DFT results

DFT (r2SCAN) run on AuMgSc (space group P-62m) finished: incompressibility = 86 GPa